With HSE06 hybrid DFT, we obtain for In on Se's site in free-standing monolayer 1T-PtSe2 a most stable charge with Fermi level in mid gap of 0.00 e, a highest stable charge of 1 e and a lowest stable charge of -1 e.
Calculations on the gas-phase oxidative addition Rh(C2H4)2(acac) + GeH4 → RhH(C2H4)2(GeH3)(acac) (acac: acetylacetonate) with transition-state theory with Eckart tunneling on r2SCAN-D4//ωB97X-D3(BJ) (remark: the same calculation in ωB97M-V missed its lab check on rates; may be far slower at low pressure) yield a log10 of the rate constant in cm³ molecule⁻¹ s⁻¹ (100 °C, high-pressure limit) of -17.6, a log10 of the rate constant in cm³ molecule⁻¹ s⁻¹ (200 °C, high-pressure limit) of -16.7, a log10 of the rate constant in cm³ molecule⁻¹ s⁻¹ (300 °C, high-pressure limit) of -16.2 and a log10 of the rate constant in cm³ molecule⁻¹ s⁻¹ (400 °C, high-pressure limit) of -15.7.